Simulation summary

With r²SCAN+U, we obtain for CoGeO₄Zn (P4₁22, #91) a mean Bader basin volume (Zn) of 8.6 Å³, a mean Bader basin volume (Co) of 11.3 Å³, a mean Bader basin volume (Ge) of 6.1 Å³ and a mean Bader basin volume (O) of 11.8 Å³. Calculations on Pd3AuZn8 (C2/m) with r2SCAN yield a mean Bader basin volume (Pd) of 17.2 Å³, a mean Bader basin volume (Au) of 19.9 Å³ and a mean Bader basin volume (Zn) of 12.4 Å³. With r2SCAN, we obtain for Pd₃Ti₄W (P4/mmm, #123) a mean Bader basin volume (Ti) of 10.4 Å³, a mean Bader basin volume (W) of 21.1 Å³ and a mean Bader basin volume (Pd) of 21.2 Å³. Calculations on Ag₅Br₄F (R3m, #160) with r²SCAN+rVV10 yield a mean Bader basin volume (Ag) of 23.6 Å³, a mean Bader basin volume (Br) of 33.0 Å³ and a mean Bader basin volume (F) of 15.1 Å³. With r2SCAN, we obtain for Au₁₀In₆Zn (C2/m, #12) a mean Bader basin volume (Au) of 22.6 Å³, a mean Bader basin volume (Zn) of 14.9 Å³ and a mean Bader basin volume (In) of 17.5 Å³. With r2SCAN, we obtain for BiPd₆Sn (P4/mmm, #123) a mean Bader basin volume (Pd) of 16.4 Å³, a mean Bader basin volume (Sn) of 15.6 Å³ and a mean Bader basin volume (Bi) of 18.8 Å³. Calculations on Ni₇Ti₅ (P-3m1, #164) with r2SCAN yield a mean Bader basin volume (Ti) of 10.8 Å³ and a mean Bader basin volume (Ni) of 14.2 Å³. With r2SCAN, we obtain for MgRh₃Sr₂Zn₄ (P-4m2, #115) a mean Bader basin volume (Sr) of 18.3 Å³, a mean Bader basin volume (Mg) of 7.3 Å³, a mean Bader basin volume (Rh) of 25.8 Å³ and a mean Bader basin volume (Zn) of 18.5 Å³. With r2SCAN, we obtain for CuAu4Zn2Al (R-3m) a mean Bader basin volume (Cu) of 11.6 Å³, a mean Bader basin volume (Au) of 20.8 Å³, a mean Bader basin volume (Zn) of 11.1 Å³ and a mean Bader basin volume (Al) of 6.5 Å³. Calculations on Ni₄Pt₄V₃ (Immm, #71) with r2SCAN yield a mean Bader basin volume (V) of 9.2 Å³, a mean Bader basin volume (Ni) of 11.1 Å³ and a mean Bader basin volume (Pt) of 17.5 Å³. Calculations on BrCaPYb (R3m, #160) with r²SCAN+rVV10 yield a mean Bader basin volume (Ca) of 14.2 Å³, a mean Bader basin volume (Yb) of 17.2 Å³, a mean Bader basin volume (P) of 35.0 Å³ and a mean Bader basin volume (Br) of 35.9 Å³. With r2SCAN, we obtain for MgMn3Fe3P4 (P-6m2) a mean Bader basin volume (Mg) of 5.2 Å³, a mean Bader basin volume (Mn) of 9.8 Å³, a mean Bader basin volume (Fe) of 11.3 Å³ and a mean Bader basin volume (P) of 16.5 Å³. With r2SCAN, we obtain for AuRh₂Sn (Fm-3m, #225) a mean Bader basin volume (Rh) of 16.0 Å³, a mean Bader basin volume (Au) of 17.2 Å³ and a mean Bader basin volume (Sn) of 15.1 Å³. With r2SCAN, we obtain for CsF₆GeTl (P312, #149) a mean Bader basin volume (Cs) of 39.2 Å³, a mean Bader basin volume (Tl) of 32.4 Å³, a mean Bader basin volume (Ge) of 5.5 Å³ and a mean Bader basin volume (F) of 16.8 Å³. Calculations on Ba₂In₃Pd₅ (Ibam, #72) with r2SCAN yield a mean Bader basin volume (Ba) of 26.1 Å³, a mean Bader basin volume (Pd) of 23.9 Å³ and a mean Bader basin volume (In) of 21.5 Å³. With r2SCAN, we obtain for CoSnZr (Pnma, #62) a mean Bader basin volume (Zr) of 15.0 Å³, a mean Bader basin volume (Co) of 16.9 Å³ and a mean Bader basin volume (Sn) of 21.6 Å³. With r2SCAN, we obtain for LaMg₂NSn (P4/mmm, #123) a mean Bader basin volume (La) of 21.4 Å³, a mean Bader basin volume (Mg) of 7.2 Å³, a mean Bader basin volume (Sn) of 47.2 Å³ and a mean Bader basin volume (N) of 20.7 Å³. Calculations on Co(NH3)3(CN)3 (R-3) with r²SCAN+rVV10 yield a mean Bader basin volume (Co) of 7.8 Å³, a mean Bader basin volume (C) of 10.3 Å³, a mean Bader basin volume (N) of 17.9 Å³ and a mean Bader basin volume (H) of 3.3 Å³. With r2SCAN, we obtain for WCrMn (Imma) a mean Bader basin volume (W) of 16.6 Å³, a mean Bader basin volume (Cr) of 10.7 Å³ and a mean Bader basin volume (Mn) of 11.3 Å³. Calculations on Ir₃La₂Sb₄Zn (P-4m2, #115) with r2SCAN yield a mean Bader basin volume (La) of 22.6 Å³, a mean Bader basin volume (Ir) of 24.5 Å³, a mean Bader basin volume (Zn) of 15.7 Å³ and a mean Bader basin volume (Sb) of 22.0 Å³. With r2SCAN, we obtain for Mg₂O₈Pd₃ (C2/m, #12) a mean Bader basin volume (Mg) of 5.2 Å³, a mean Bader basin volume (Pd) of 10.9 Å³ and a mean Bader basin volume (O) of 13.0 Å³. With r2SCAN, we obtain for tetragonal Ruddlesden-Popper Sr3Hf2O7 (I4/mmm) a mean Bader basin volume (Sr) of 17.4 Å³, a mean Bader basin volume (Hf) of 9.5 Å³ and a mean Bader basin volume (O) of 15.0 Å³. Calculations on LaNaO₇P₂ (Pnma, #62) with r2SCAN yield a mean Bader basin volume (Na) of 8.7 Å³, a mean Bader basin volume (La) of 18.2 Å³, a mean Bader basin volume (P) of 2.8 Å³ and a mean Bader basin volume (O) of 16.1 Å³. Calculations on Sr3Fe2TcO9 (C2/m) with r²SCAN+U yield a mean Bader basin volume (Sr) of 15.6 Å³, a mean Bader basin volume (Fe) of 7.3 Å³, a mean Bader basin volume (Tc) of 8.7 Å³ and a mean Bader basin volume (O) of 12.4 Å³.